Simulation summary

* rhombohedral Ca1 Mn4 Ni3 O8 (R3̄m): r2SCAN meta-GGA largest atomic moment 4.14 μB, magnetisation 0.28 T, lead of parallel spins over the best other order -122 meV per magnetic atom
* cubic Mg1 Mn3 Ni4 (Im3̄m): r2SCAN meta-GGA largest atomic moment 3.74 μB, magnetisation 1.68 T, size of the spin polarisation at Fermi level 1 %, lead of parallel spins over the best other order 101.8 meV per magnetic atom